Relaxed structures from a DFT study of these cases:
- the reaction Ga(dmae)* + Cl* + Hdmae(g) → Ga(dmae)2* + HCl(g) (dmae = 2-dimethylaminoethoxide) at a top Ga atom (originally bonded to 3 N and 2 Cl) on GaN(0001), with three Cl for every four top Ga atoms
- a top Ga atom (originally bonded to 3 N and 2 Cl) carrying 1 dmae (the surface has 1 Cl fewer; dmae = 2-dimethylaminoethoxide) on GaN(0001), with three Cl for every four top Ga atoms
- a top Ga atom (originally bonded to 3 N and 2 Cl) carrying 2 dmae (the surface has 2 Cl fewer; dmae = 2-dimethylaminoethoxide) on GaN(0001), with three Cl for every four top Ga atoms

They can include metastable forms and reference structures, such as a clean host or a free molecule. Learned potentials proposed many of the starting structures, and made any amorphous part.

A slab (C8Cl7Ga48H29N50O2), relaxed in r2SCAN+rVV10 with the first 57 atoms held:
144
Lattice="11.0056 0 0 -5.5028 9.5311 0 0 0 32.5" pbc="T T F"
H 1.829 0.009 6
H -0.906 1.589 6
H 1.829 3.167 6
H 7.332 3.187 6
H 4.597 4.766 6
H 7.332 6.345 6
H 1.829 6.364 6
H -0.906 7.943 6
H 1.829 9.522 6
N 7.339 0.003 7.02
N 4.586 1.589 6.954
N 10.085 1.589 7.02
N 1.836 3.18 7.02
N 7.339 3.174 7.02
N -0.917 4.766 6.954
N 4.582 4.766 7.02
N -3.667 6.357 7.02
N 1.836 6.351 7.02
N -0.921 7.943 7.02
N 4.586 7.943 6.954
N -3.667 9.528 7.02
Ga 3.708 0.068 7.603
Ga 0.917 1.589 7.639
Ga 6.341 1.589 7.603
Ga 3.708 3.109 7.603
Ga -1.795 3.245 7.603
Ga 0.838 4.766 7.603
Ga 6.42 4.766 7.639
Ga -1.795 6.286 7.603
Ga 3.708 6.422 7.603
Ga 0.917 7.943 7.639
Ga 6.341 7.943 7.603
Ga 3.708 9.463 7.603
N 3.668 0 9.56
N 9.171 0 9.56
N 0.917 1.589 9.56
N 6.42 1.589 9.56
N -1.834 3.177 9.56
N 3.668 3.177 9.56
N 0.917 4.766 9.56
N 6.42 4.766 9.56
N -1.834 6.354 9.56
N 3.668 6.354 9.56
N -4.586 7.943 9.56
N 0.917 7.943 9.56
Ga 1.834 0 10.198
Ga 7.337 0 10.198
Ga -0.917 1.589 10.198
Ga 4.586 1.589 10.198
Ga 1.834 3.177 10.198
Ga 7.337 3.177 10.198
Ga -0.917 4.766 10.198
Ga 4.586 4.766 10.198
Ga -3.669 6.354 10.198
Ga 1.834 6.354 10.198
Ga -0.917 7.943 10.198
Ga 4.586 7.943 10.198
N 1.851 0.02 12.121
N 7.305 0.012 12.137
N 4.573 1.61 12.134
N 10.096 1.564 12.134
N 1.814 3.199 12.146
N 7.337 3.173 12.134
N 4.59 4.759 12.15
N -3.676 6.374 12.135
N -0.9 7.913 12.129
N -0.928 4.746 12.154
N 1.86 6.355 12.169
N 4.596 7.931 12.153
Ga -1.805 9.522 12.741
Ga 3.639 9.511 12.749
Ga 0.929 1.594 12.777
Ga 6.39 1.611 12.812
Ga 9.163 3.138 12.788
Ga 3.642 3.184 12.804
Ga 0.899 4.788 12.82
Ga 6.435 4.768 12.768
Ga -1.846 6.339 12.782
Ga 3.704 6.342 12.841
Ga 0.927 7.941 12.803
Ga -4.566 7.984 12.786
N -1.752 9.496 14.635
N 0.935 1.597 14.717
N 9.151 3.059 14.737
N 6.469 4.794 14.682
N -1.868 6.318 14.731
N -4.521 8.06 14.741
N 3.6 9.48 14.673
N 6.347 1.634 14.761
N 3.587 3.209 14.756
N 0.857 4.826 14.79
N 3.765 6.335 14.844
N 0.937 7.942 14.75
Ga 10.107 1.477 15.297
Ga 7.307 6.4 15.347
Ga -0.909 7.908 15.335
Ga 7.285 0.039 15.367
Ga 1.986 0.111 15.39
Ga 1.762 3.208 15.418
Ga -1.013 4.7 15.381
Ga 4.685 4.675 15.414
Ga 1.872 6.38 15.431
Ga 4.655 8.001 15.384
Ga 4.491 1.622 15.465
Ga 7.266 3.209 15.479
O 3.111 1.076 16.796
O 5.431 3.419 16.772
Cl 10.512 0.143 17.2
Cl -2.303 4.246 17.295
Cl 6.351 6.614 17.361
Cl 7.167 0.559 17.503
Cl 1.016 3.335 17.489
Cl -1.074 7.608 17.481
Cl 2.247 6.653 17.555
C 3.331 1.063 18.227
C 5.553 3.553 18.214
H 4.308 0.612 18.405
H 6.49 4.057 18.446
H 4.447 5.354 18.352
H -3.424 8.861 18.528
H 3.336 2.094 18.568
H 5.6 2.545 18.625
H 3.437 3.94 18.552
C 4.422 4.366 18.806
H 1.331 0.887 18.92
C 2.257 0.318 18.989
H -0.985 8.91 20.097
N 4.603 4.53 20.239
H 4.324 6.602 20.159
N 2.606 0.213 20.398
H -2.257 7.707 20.384
H 2.854 5.707 20.602
H 4.633 2.464 20.651
C 3.951 5.74 20.714
C -1.9 8.716 20.656
H 3.043 3.211 20.861
H -4.584 8.549 20.935
C 4.128 3.373 20.981
H 0.702 0.782 21.053
C -4.086 9.501 21.196
H -1.653 8.718 21.719
H 4.182 5.884 21.772
H 4.341 3.508 22.042
H -3.816 9.46 22.252

A slab (C8Cl7Ga48H29N50O2), relaxed in r2SCAN+rVV10 with the first 57 atoms held:
144
Lattice="11.0056 0 0 -5.5028 9.5311 0 0 0 32.5" pbc="T T F"
H 1.829 0.009 6
H -0.906 1.589 6
H 1.829 3.167 6
H 7.332 3.187 6
H 4.597 4.766 6
H 7.332 6.345 6
H 1.829 6.364 6
H -0.906 7.943 6
H 1.829 9.522 6
N 7.339 0.003 7.02
N 4.586 1.589 6.954
N 10.085 1.589 7.02
N 1.836 3.18 7.02
N 7.339 3.174 7.02
N -0.917 4.766 6.954
N 4.582 4.766 7.02
N -3.667 6.357 7.02
N 1.836 6.351 7.02
N -0.921 7.943 7.02
N 4.586 7.943 6.954
N -3.667 9.528 7.02
Ga 3.708 0.068 7.603
Ga 0.917 1.589 7.639
Ga 6.341 1.589 7.603
Ga 3.708 3.109 7.603
Ga -1.795 3.245 7.603
Ga 0.838 4.766 7.603
Ga 6.42 4.766 7.639
Ga -1.795 6.286 7.603
Ga 3.708 6.422 7.603
Ga 0.917 7.943 7.639
Ga 6.341 7.943 7.603
Ga 3.708 9.463 7.603
N 3.668 0 9.56
N 9.171 0 9.56
N 0.917 1.589 9.56
N 6.42 1.589 9.56
N -1.834 3.177 9.56
N 3.668 3.177 9.56
N 0.917 4.766 9.56
N 6.42 4.766 9.56
N -1.834 6.354 9.56
N 3.668 6.354 9.56
N -4.586 7.943 9.56
N 0.917 7.943 9.56
Ga 1.834 0 10.198
Ga 7.337 0 10.198
Ga -0.917 1.589 10.198
Ga 4.586 1.589 10.198
Ga 1.834 3.177 10.198
Ga 7.337 3.177 10.198
Ga -0.917 4.766 10.198
Ga 4.586 4.766 10.198
Ga -3.669 6.354 10.198
Ga 1.834 6.354 10.198
Ga -0.917 7.943 10.198
Ga 4.586 7.943 10.198
N 1.853 0.02 12.121
N 7.304 0.012 12.137
N 4.574 1.611 12.134
N 10.096 1.562 12.133
N 1.813 3.198 12.145
N 7.338 3.173 12.134
N 4.589 4.759 12.15
N -3.677 6.373 12.136
N -0.901 7.913 12.13
N -0.928 4.746 12.154
N 1.861 6.356 12.168
N 4.596 7.932 12.153
Ga -1.803 9.524 12.744
Ga 3.638 9.51 12.75
Ga 0.929 1.593 12.776
Ga 6.39 1.611 12.813
Ga 9.165 3.137 12.784
Ga 3.642 3.184 12.805
Ga 0.9 4.787 12.817
Ga 6.433 4.768 12.768
Ga -1.848 6.339 12.781
Ga 3.704 6.343 12.84
Ga 0.926 7.94 12.803
Ga -4.565 7.985 12.788
N -1.746 9.5 14.639
N 0.935 1.595 14.717
N 9.156 3.059 14.733
N 6.466 4.792 14.683
N -1.871 6.316 14.731
N -4.519 8.062 14.744
N 3.599 9.478 14.674
N 6.351 1.636 14.764
N 3.584 3.21 14.754
N 0.857 4.825 14.787
N 3.764 6.336 14.842
N 0.935 7.94 14.751
Ga 10.108 1.475 15.296
Ga 7.304 6.398 15.346
Ga -0.91 7.907 15.334
Ga 7.284 0.037 15.368
Ga 1.991 0.113 15.39
Ga 1.76 3.207 15.415
Ga -1.011 4.699 15.375
Ga 4.68 4.677 15.418
Ga 1.872 6.378 15.43
Ga 4.657 7.999 15.391
Ga 4.494 1.632 15.477
Ga 7.273 3.21 15.469
O 3.101 1.075 16.799
O 5.396 3.408 16.773
Cl 10.487 0.148 17.204
Cl -2.336 4.237 17.286
Cl 6.297 6.599 17.347
Cl 7.131 0.535 17.507
Cl 0.996 3.333 17.482
Cl -1.092 7.588 17.477
Cl 2.241 6.634 17.557
C 3.314 1.042 18.232
C 5.532 3.534 18.214
H 4.288 0.582 18.41
H 6.469 4.04 18.441
H 4.417 5.33 18.395
H -3.456 8.847 18.495
H 3.325 2.068 18.587
H 5.59 2.521 18.612
H 3.419 3.908 18.588
C 4.406 4.334 18.834
H 1.308 0.874 18.901
C 2.228 0.296 18.973
H -1.036 8.858 20.095
N 4.605 4.481 20.266
H 4.158 6.527 20.251
N 2.556 0.167 20.384
H -2.318 7.659 20.351
H 4.822 2.419 20.645
H 2.763 5.497 20.644
C -1.958 8.662 20.641
C 3.853 5.618 20.772
H 3.176 3.021 20.897
H -4.636 8.491 20.884
H 0.639 0.722 21.014
C 4.245 3.275 20.996
C -4.148 9.443 21.161
H -1.724 8.648 21.706
H 4.06 5.743 21.836
H 4.468 3.416 22.055
H -3.892 9.395 22.221

A slab (C8Cl7Ga48H29N50O2), relaxed in r2SCAN+rVV10 with the first 57 atoms held:
144
Lattice="11.0056 0 0 -5.5028 9.5311 0 0 0 32.5" pbc="T T F"
H 1.829 0.009 6
H -0.906 1.589 6
H 1.829 3.167 6
H 7.332 3.187 6
H 4.597 4.766 6
H 7.332 6.345 6
H 1.829 6.364 6
H -0.906 7.943 6
H 1.829 9.522 6
N 7.339 0.003 7.02
N 4.586 1.589 6.954
N 10.085 1.589 7.02
N 1.836 3.18 7.02
N 7.339 3.174 7.02
N -0.917 4.766 6.954
N 4.582 4.766 7.02
N -3.667 6.357 7.02
N 1.836 6.351 7.02
N -0.921 7.943 7.02
N 4.586 7.943 6.954
N -3.667 9.528 7.02
Ga 3.708 0.068 7.603
Ga 0.917 1.589 7.639
Ga 6.341 1.589 7.603
Ga 3.708 3.109 7.603
Ga -1.795 3.245 7.603
Ga 0.838 4.766 7.603
Ga 6.42 4.766 7.639
Ga -1.795 6.286 7.603
Ga 3.708 6.422 7.603
Ga 0.917 7.943 7.639
Ga 6.341 7.943 7.603
Ga 3.708 9.463 7.603
N 3.668 0 9.56
N 9.171 0 9.56
N 0.917 1.589 9.56
N 6.42 1.589 9.56
N -1.834 3.177 9.56
N 3.668 3.177 9.56
N 0.917 4.766 9.56
N 6.42 4.766 9.56
N -1.834 6.354 9.56
N 3.668 6.354 9.56
N -4.586 7.943 9.56
N 0.917 7.943 9.56
Ga 1.834 0 10.198
Ga 7.337 0 10.198
Ga -0.917 1.589 10.198
Ga 4.586 1.589 10.198
Ga 1.834 3.177 10.198
Ga 7.337 3.177 10.198
Ga -0.917 4.766 10.198
Ga 4.586 4.766 10.198
Ga -3.669 6.354 10.198
Ga 1.834 6.354 10.198
Ga -0.917 7.943 10.198
Ga 4.586 7.943 10.198
N 7.308 0.01 12.125
N 4.57 1.568 12.134
N 10.078 1.572 12.135
N 1.837 3.183 12.135
N 7.353 3.199 12.135
N 4.591 4.74 12.139
N 1.858 6.368 12.134
N -0.928 7.914 12.141
N 1.844 0.005 12.151
N -0.892 4.763 12.152
N 7.318 6.37 12.161
N 4.59 7.963 12.154
Ga 9.123 0 12.789
Ga 0.912 1.599 12.761
Ga 6.401 1.618 12.76
Ga 3.666 3.146 12.809
Ga -1.813 3.173 12.781
Ga 0.955 4.78 12.795
Ga 6.417 4.769 12.802
Ga -1.849 6.324 12.803
Ga 3.704 6.349 12.763
Ga 0.908 7.944 12.762
Ga -4.591 7.974 12.833
Ga -1.821 9.505 12.808
N 9.029 0.012 14.748
N 0.883 1.613 14.676
N 6.378 1.676 14.667
N 3.671 3.109 14.749
N -1.778 3.163 14.731
N 3.755 6.35 14.696
N 0.899 7.939 14.689
N 1.026 4.814 14.752
N 6.414 4.771 14.751
N -1.867 6.263 14.759
N -4.604 8.026 14.825
N -1.803 9.437 14.77
Ga 10.081 1.538 15.339
Ga 7.367 3.192 15.342
Ga 1.924 6.433 15.312
Ga 1.869 0.12 15.396
Ga 7.149 0.056 15.379
Ga -0.814 4.722 15.388
Ga 4.578 4.715 15.36
Ga 7.296 6.368 15.412
Ga -0.899 7.838 15.387
Ga 4.52 8.007 15.413
Ga 4.579 1.496 15.513
Ga 1.852 3.108 15.467
O 2.682 1.475 16.71
O 5.885 0.448 16.845
Cl 2.765 7.465 17.227
Cl 10.569 0.331 17.27
Cl 0.248 3.649 17.272
Cl -0.639 6.919 17.403
Cl 7.802 3.132 17.472
Cl 4.143 4.402 17.496
Cl 6.858 6.48 17.546
H -3.396 8.859 18.036
C 2.529 1.417 18.144
C 6.304 0.347 18.237
H 7.39 0.465 18.266
H -1.709 9.244 18.337
H 1.52 1.742 18.394
C 2.777 0.001 18.605
H 3.234 2.115 18.591
H 5.524 2.311 18.56
H 0.554 8.872 18.576
C 5.726 1.418 19.152
H 4.784 1.091 19.618
H -4.857 8.554 20.045
N -2.886 9.376 20.036
H 0.739 0.795 20.135
H 6.233 3.813 20.114
H -2.684 7.248 20.121
N 6.691 1.777 20.186
H -1.178 8.181 20.243
C -2.232 8.17 20.523
C -4.281 9.402 20.453
H 1.695 9.325 20.648
C 6.282 3.004 20.846
C 6.845 0.699 21.147
H 5.297 2.916 21.34
H -4.326 9.356 21.542
H 7.02 3.267 21.606
H -2.298 8.144 21.612
H 5.899 0.459 21.668
H 7.589 0.979 21.895

A slab (C8Cl7Ga48H29N50O2), relaxed in r2SCAN+rVV10 with the first 57 atoms held:
144
Lattice="11.0056 0 0 -5.5028 9.5311 0 0 0 32.5" pbc="T T F"
H 1.829 0.009 6
H -0.906 1.589 6
H 1.829 3.167 6
H 7.332 3.187 6
H 4.597 4.766 6
H 7.332 6.345 6
H 1.829 6.364 6
H -0.906 7.943 6
H 1.829 9.522 6
N 7.339 0.003 7.02
N 4.586 1.589 6.954
N 10.085 1.589 7.02
N 1.836 3.18 7.02
N 7.339 3.174 7.02
N -0.917 4.766 6.954
N 4.582 4.766 7.02
N -3.667 6.357 7.02
N 1.836 6.351 7.02
N -0.921 7.943 7.02
N 4.586 7.943 6.954
N -3.667 9.528 7.02
Ga 3.708 0.068 7.603
Ga 0.917 1.589 7.639
Ga 6.341 1.589 7.603
Ga 3.708 3.109 7.603
Ga -1.795 3.245 7.603
Ga 0.838 4.766 7.603
Ga 6.42 4.766 7.639
Ga -1.795 6.286 7.603
Ga 3.708 6.422 7.603
Ga 0.917 7.943 7.639
Ga 6.341 7.943 7.603
Ga 3.708 9.463 7.603
N 3.668 0 9.56
N 9.171 0 9.56
N 0.917 1.589 9.56
N 6.42 1.589 9.56
N -1.834 3.177 9.56
N 3.668 3.177 9.56
N 0.917 4.766 9.56
N 6.42 4.766 9.56
N -1.834 6.354 9.56
N 3.668 6.354 9.56
N -4.586 7.943 9.56
N 0.917 7.943 9.56
Ga 1.834 0 10.198
Ga 7.337 0 10.198
Ga -0.917 1.589 10.198
Ga 4.586 1.589 10.198
Ga 1.834 3.177 10.198
Ga 7.337 3.177 10.198
Ga -0.917 4.766 10.198
Ga 4.586 4.766 10.198
Ga -3.669 6.354 10.198
Ga 1.834 6.354 10.198
Ga -0.917 7.943 10.198
Ga 4.586 7.943 10.198
N 7.308 0.01 12.125
N 4.57 1.568 12.134
N 10.078 1.572 12.135
N 1.837 3.183 12.134
N 7.353 3.199 12.135
N 4.591 4.74 12.138
N 1.857 6.368 12.133
N -0.928 7.914 12.141
N 1.844 0.005 12.151
N -0.892 4.763 12.152
N 7.318 6.37 12.161
N 4.589 7.963 12.153
Ga 9.123 0 12.79
Ga 0.912 1.599 12.762
Ga 6.401 1.618 12.761
Ga 3.666 3.146 12.807
Ga -1.813 3.173 12.782
Ga 0.955 4.78 12.795
Ga 6.417 4.769 12.802
Ga -1.849 6.324 12.803
Ga 3.704 6.349 12.762
Ga 0.908 7.944 12.763
Ga -4.591 7.974 12.834
Ga -1.821 9.505 12.808
N 9.029 0.012 14.747
N 0.884 1.613 14.676
N 6.378 1.676 14.668
N 3.67 3.111 14.746
N -1.779 3.163 14.732
N 3.754 6.349 14.694
N 0.9 7.939 14.689
N 1.026 4.813 14.752
N 6.414 4.772 14.751
N -1.867 6.264 14.76
N -4.604 8.026 14.825
N -1.803 9.437 14.771
Ga 10.081 1.538 15.34
Ga 7.366 3.192 15.344
Ga 1.924 6.433 15.311
Ga 1.869 0.121 15.399
Ga 7.15 0.056 15.381
Ga -0.815 4.722 15.39
Ga 4.578 4.715 15.359
Ga 7.295 6.368 15.414
Ga -0.898 7.839 15.389
Ga 4.519 8.005 15.412
Ga 4.578 1.499 15.507
Ga 1.853 3.109 15.466
O 2.684 1.483 16.708
O 5.897 0.446 16.848
Cl 2.772 7.464 17.226
Cl 10.566 0.338 17.272
Cl 0.244 3.654 17.274
Cl -0.635 6.924 17.406
Cl 7.797 3.138 17.474
Cl 4.143 4.4 17.494
Cl 6.854 6.481 17.547
H -3.384 8.861 18.005
C 2.532 1.418 18.142
C 6.32 0.347 18.238
H 7.404 0.476 18.267
H -1.701 9.248 18.329
H 1.524 1.742 18.396
H 3.238 2.113 18.592
H 5.514 2.3 18.558
H 0.58 8.869 18.578
C -2.721 9.53 18.59
C 5.73 1.412 19.153
H 4.792 1.073 19.62
H -4.855 8.513 19.996
N -2.895 9.358 20.017
H 0.719 0.753 20.11
H 6.179 3.812 20.117
H -2.65 7.234 20.1
N 6.689 1.789 20.185
H -1.166 8.199 20.24
C -4.294 9.362 20.421
C -2.224 8.164 20.508
H 1.748 9.351 20.645
C 6.252 3.005 20.848
C 6.869 0.713 21.144
H 5.27 2.89 21.342
H -4.351 9.302 21.509
H 6.984 3.286 21.606
H -2.301 8.133 21.596
H 5.928 0.446 21.66
H 7.599 1.014 21.896
